Calculated properties

the bcc Mo(110) / 3.6 C atoms per nm² / bcc Mo(110) junction, listed from the bottom up, close-packed rows parallel; LAK + Landauer transport (remark: the same calculation in r2SCAN missed its lab check on sharp joins of pure metals; an idealized interface); resistance-area product 0.434 fΩ m²; R̄ 32.6 %; Landauer G/A 0.7520 ×10¹⁵ S/m²
CsCl-type RuAl(110) / MnP-type NiSi(010) junction, layers listed bottom to top, 9:4 commensurate supercell, up to 2% strain, close-packed directions misaligned by 9° between successive crystals; r2SCAN + Landauer transport (remark: this method missed its lab check on sharp joins of pure metals; an idealized interface; may not be converged; it has moments that may be an artifact; a lower structure may exist); resistance-area product 2.23 fΩ m²; mean electron reflection probability 1 − ⟨T⟩, incident from the bottom RuAl lead 78.8 %; R̄ for electrons incident from the upper NiSi 48.2 %; Landauer G/A 0.2847 ×10¹⁵ S/m²
the hcp Ru(0001) / 2 atomic planes of rock-salt TiN(001) / hcp Ru(0001) junction, listed from the bottom up, matched at 16:11:16 surface cells, strained by up to 2.1%, each crystal's close-packed rows turned from the last one's by 4° then 4°; r2SCAN + Landauer transport (remark: this method missed its lab check on sharp joins of pure metals; an idealized interface); resistance-area product 1.70 fΩ m²; R̄ 74.1 %; Landauer G/A 0.4370 ×10¹⁵ S/m²
the asymmetric 48.6° grain boundary (2 -5 0)/(-14 -1 8) (Σ87) in L12 Al3Sc; LAK + Landauer transport (remark: the same calculation in r2SCAN missed its lab check on pure metals' clean boundaries); resistance-area product 1.91 fΩ m²; R̄ 52.3 %; Landauer G/A 0.2744 ×10¹⁵ S/m²
Os2Al3-type Ru2Al3(110) / 4 atomic planes of hcp Ru(0001) / Os2Al3-type Ru2Al3(110) junction, stack listed bottom to top, 3:15:3 surface unit cells, maximum strain 2.3%, twist between close-packed rows of successive crystals 25° then 25°; PBEsol + Landauer transport (remark: the same calculation in r2SCAN missed its lab check on sharp joins of pure metals; an idealized interface); resistance-area product 3.16 fΩ m²; R̄ 62.2 %; Landauer G/A 0.1968 ×10¹⁵ S/m²
Ti(0001) (A3)/Rh(111) (A1) heterojunction, layers listed bottom to top, 13:16 commensurate supercell, up to 0.8% strain, close-packed directions misaligned by 14° between successive crystals; r2SCAN + Landauer transport (remark: this method missed its lab check; an idealized interface; may not be converged); resistance-area product 2.45 fΩ m²; mean electron reflectance for upward incidence from the lower Ti 56.9 %; average electron reflection coefficient, incident from the top Rh 86.8 %; Landauer G/A 0.2935 ×10¹⁵ S/m²
Σ57 (227)[1-10] symmetric tilt grain boundary in bcc W; LAK + Landauer transport (remark: the same calculation in r2SCAN missed its lab check); resistance-area product 1.64 fΩ m²; R̄ 55.4 %; Landauer G/A 0.3376 ×10¹⁵ S/m²
nickel incorporated on the aluminum sublattice at the 35.4° asymmetric Σ27 boundary joining the (1 -4 1) and (-11 -4 5) faces of two CsCl-type NiAl grains, lowest-energy configuration found, 3.83 antisites/nm²; PBEsol + Landauer transport (remark: the same calculation in r2SCAN missed its lab check on pure metals' clean boundaries); resistance-area product 0.805 fΩ m²; mean electron reflectance with the (1 -4 1) grain as the incident side 44.4 %; mean electron reflectance with the (-11 -4 5) grain as the incident side 45.8 %; Landauer G/A 0.5599 ×10¹⁵ S/m²
asymmetric 61.9° grain boundary (1 -5 5)/(-7 -1 1) (Σ17) in CsCl-type OsAl; PBEsol + Landauer transport (remark: the same calculation in r2SCAN missed its lab check on pure metals' clean boundaries; a form of nearly equal energy has another resistance); resistance-area product 1.84 fΩ m²; mean electron reflectance with the (1 -5 5) grain as the incident side 72.0 %; mean electron reflectance with the (-7 -1 1) grain as the incident side 70.0 %; Landauer G/A 0.3856 ×10¹⁵ S/m²
N-terminated rock-salt TaN(111) / CsCl-type RuAl(110) junction, layers listed bottom to top, 12:8 commensurate supercell, up to 2.2% strain, close-packed directions misaligned by 8° between successive crystals; LAK + Landauer transport (remark: the same calculation in r2SCAN missed its lab check on sharp joins of pure metals; an idealized interface); resistance-area product 4.26 fΩ m²; mean electron reflection probability 1 − ⟨T⟩, incident from the bottom TaN lead 87.9 %; R̄ for electrons incident from the upper RuAl 85.0 %; Landauer G/A 0.2028 ×10¹⁵ S/m²
(110)/(110) interface of body-centered cubic molybdenum and CsCl-type OsSi, layers listed bottom to top, 11:6 commensurate supercell, up to 1.4% strain, close-packed directions misaligned by 9° between successive crystals; PBEsol with spin–orbit coupling + Landauer transport (remark: the same calculation in r2SCAN missed its lab check on sharp joins of pure metals; an idealized interface); resistance-area product 4.35 fΩ m²; mean electron reflectance for upward incidence from the lower Mo 87.0 %; R̄ for electrons incident from the upper OsSi 49.2 %; Landauer G/A 0.1566 ×10¹⁵ S/m²
bcc Mo(110) / Al-terminated θ-CuAl2(110) junction, layers listed bottom to top, 15:5 commensurate supercell, up to 2.8% strain, close-packed directions misaligned by 2° between successive crystals; LAK + Landauer transport (remark: the same calculation in r2SCAN missed its lab check on sharp joins of pure metals; an idealized interface; may not be converged); resistance-area product 1.39 fΩ m²; mean electron reflectance for upward incidence from the lower Mo 63.3 %; R̄ for electrons incident from the upper CuAl2 51.4 %; Landauer G/A 0.4141 ×10¹⁵ S/m²
Σ13 (320)[001] symmetric tilt grain boundary in rock-salt TiC; r2SCAN + Landauer transport (remark: this method missed its lab check on pure metals' clean boundaries); resistance-area product 6.96 fΩ m²; R̄ 69.0 %; Landauer G/A 0.09909 ×10¹⁵ S/m²
MnP-type NiSi(010) / about 10 Å of melt-quenched TaN / MnP-type NiSi(010) junction, mean of 3 small samples, listed from the bottom up, close-packed rows parallel; r2SCAN + Landauer transport (remark: this method missed its lab check on sharp joins of pure metals; a learned potential made the glass); resistance-area product 5.52 fΩ m²
Cu/TiN/Cu trilayer of fcc Cu(111) and rock-salt TiN(001), the TiN being 6 atomic planes thick, bottom-to-top order, 5:3:5 commensurate interface supercell (surface cells per layer), max. strain 2.3%, layer-to-layer twist of close-packed rows 14°, then 14°, top and bottom electrodes aligned; r2SCAN + Landauer transport (remark: this method missed its lab check on sharp joins of pure metals; an idealized interface); resistance-area product 2.37 fΩ m²; R̄ 72.6 %; Landauer G/A 0.3061 ×10¹⁵ S/m²
fcc Rh(111) leads across roughly 5 Å of liquid-quenched TaN, lowest-energy sample out of 3 small ones, listed bottom-up, close-packed directions aligned, the two leads aligned; r2SCAN + Landauer transport (remark: this method missed its lab check on sharp joins of pure metals; a learned potential made the glass; it has moments that may be an artifact); resistance-area product 3.29 fΩ m²; R̄ 87.9 %; Landauer G/A 0.2676 ×10¹⁵ S/m²
Σ75 (7-51)[11-2] symmetric tilt grain boundary in fcc Ag; PBEsol + Landauer transport (remark: the same calculation in r2SCAN missed its lab check; a lower structure may exist); resistance-area product 0.0734 fΩ m²; R̄ 6.17 %; Landauer G/A 0.8407 ×10¹⁵ S/m²
asymmetrical tilt grain boundary Σ3 (11 11 -1)/(115), rotation axis [1-10], in fcc Ir; PBEsol + Landauer transport (remark: the same calculation in r2SCAN missed its lab check; may include another fault beside the boundary); resistance-area product 0.325 fΩ m²; mean electron reflectance with the (11 11 -1) grain as the incident side 39.4 %; mean electron reflectance with the (115) grain as the incident side 40.3 %; Landauer G/A 1.227 ×10¹⁵ S/m²
Σ3 (111)[1-10] symmetric tilt grain boundary in rock-salt ZrN; PBEsol + Landauer transport (remark: the same calculation in r2SCAN missed its lab check on pure metals' clean boundaries); resistance-area product 0.597 fΩ m²; R̄ 41.1 %; Landauer G/A 0.6893 ×10¹⁵ S/m²
Σ57 (445)[1-10] symmetric tilt grain boundary in fcc Rh; r2SCAN + Landauer transport (remark: this method missed its lab check); resistance-area product 0.235 fΩ m²; R̄ 34.3 %; Landauer G/A 1.460 ×10¹⁵ S/m²
θ-CuAl2 (-7 -3 2)/(1 -3 2) 83° asymmetric GB; r2SCAN + Landauer transport (remark: this method missed its lab check on pure metals' clean boundaries; a form of nearly equal energy has another resistance); resistance-area product 0.756 fΩ m²; mean electron reflectance with the (-7 -3 2) grain as the incident side 41.0 %; mean electron reflectance with the (1 -3 2) grain as the incident side 42.2 %; Landauer G/A 0.5503 ×10¹⁵ S/m²
the bcc V(110) / fcc Cu(111) junction, listed from the bottom up, matched at 5:6 surface cells, strained by up to 1.9%, each crystal's close-packed rows turned from the last one's by 19°; PBEsol + Landauer transport (remark: the same calculation in r2SCAN missed its lab check; an idealized interface; its magnetic state is unsure); resistance-area product 0.848 fΩ m²; mean electron reflectance for upward incidence from the lower V 68.8 %; average electron reflection coefficient, incident from the top Cu 41.6 %; Landauer G/A 0.6505 ×10¹⁵ S/m²
the (210) twin boundary in MnP-type NiSi; r2SCAN + Landauer transport (remark: this method missed its lab check on pure metals' clean boundaries); resistance-area product 1.25 fΩ m²; R̄ 43.4 %; Landauer G/A 0.3477 ×10¹⁵ S/m²
L12 Al3Sc(111) / C11b WSi2(110) junction, layers listed bottom to top, 4:7 commensurate supercell, up to 2% strain, close-packed directions misaligned by 10° between successive crystals; r2SCAN + Landauer transport (remark: this method missed its lab check on sharp joins of pure metals; an idealized interface; sensitive to the cell, as the crystal has few channels); resistance-area product 7.54 fΩ m²; mean electron reflection probability 1 − ⟨T⟩, incident from the bottom Al3Sc lead 84.8 %; R̄ for electrons incident from the upper WSi2 38.2 %; Landauer G/A 0.08153 ×10¹⁵ S/m²
Σ51 (551)[1-10] symmetric tilt grain boundary in fluorite CoSi2; r2SCAN + Landauer transport (remark: this method missed its lab check on pure metals' clean boundaries; may include another fault beside the boundary; a lower structure may exist; may depend on the cell's size); resistance-area product 2.12 fΩ m²; R̄ 63.0 %; Landauer G/A 0.2971 ×10¹⁵ S/m²
fcc-Cu(111)/B20-CoSi(001) interface, layers listed bottom to top, 14:4 commensurate supercell, up to 0.5% strain, close-packed directions misaligned by 8° between successive crystals; LDA + Landauer transport (remark: the same calculation in r2SCAN missed its lab check on sharp joins of pure metals; an idealized interface; sensitive to the cell, as the crystal has few channels; its magnetic state is unsure); resistance-area product 21.5 fΩ m²; mean electron reflectance for upward incidence from the lower Cu 96.8 %; R̄ for electrons incident from the upper CoSi 56.0 %; Landauer G/A 0.03557 ×10¹⁵ S/m²
bcc Ta(110) / C54 TiSi2(001) junction, bottom layer first, surface-cell ratio 10:4, at most 0.9% strain, each crystal's close-packed direction rotated by 4° relative to that of the one below, lattice parameters ordered a < b < c; r2SCAN + Landauer transport (remark: this method missed its lab check on sharp joins of pure metals; an idealized interface); resistance-area product 1.59 fΩ m²; mean electron reflectance for upward incidence from the lower Ta 79.2 %; R̄ for electrons incident from the upper TiSi2 33.7 %; Landauer G/A 0.3557 ×10¹⁵ S/m²
the (11-20) twin boundary in WC-type MoP; LAK + Landauer transport (remark: the same calculation in r2SCAN missed its lab check on pure metals' clean boundaries); resistance-area product 7.21 fΩ m²; R̄ 80.8 %; Landauer G/A 0.1121 ×10¹⁵ S/m²
the Σ11 (332)[1-10] symmetric tilt grain boundary in rock-salt TaC; PBEsol + Landauer transport (remark: the same calculation in r2SCAN missed its lab check on pure metals' clean boundaries; a lower structure may exist); resistance-area product 1.87 fΩ m²; R̄ 67.9 %; Landauer G/A 0.3629 ×10¹⁵ S/m²
Σ5 (310)[001] symmetric tilt grain boundary in bcc V; PBEsol + Landauer transport (remark: the same calculation in r2SCAN missed its lab check; its magnetic state is unsure); resistance-area product 0.522 fΩ m²; R̄ 53.6 %; Landauer G/A 1.027 ×10¹⁵ S/m²
B20 CoSi(001) / 7 atomic planes of Ta-terminated rock-salt TaN(111) / B20 CoSi(001) junction, stack listed bottom to top, 5:12:5 surface unit cells, maximum strain 2.7%, twist between close-packed rows of successive crystals 7° then 7°; PBEsol + Landauer transport (remark: the same calculation in r2SCAN missed its lab check on sharp joins of pure metals; an idealized interface; may not be converged; sensitive to the cell, as the crystal has few channels; its magnetic state is unsure); resistance-area product 31.3 fΩ m²; R̄ 71.1 %; Landauer G/A 0.02275 ×10¹⁵ S/m²
hcp Ru(0001) / 7.3 O atoms per nm² / CsCl-type NiAl(110) junction, layers bottom-up, 13:7 surface cells, max. strain 1.1%, close-packed directions parallel; PBEsol + Landauer transport (remark: the same calculation in r2SCAN missed its lab check on sharp joins of pure metals; an idealized interface; a lower structure may exist); resistance-area product 1.83 fΩ m²; mean electron reflectance for upward incidence from the lower Ru 77.2 %; R̄ for electrons incident from the upper NiAl 63.0 %; Landauer G/A 0.3825 ×10¹⁵ S/m²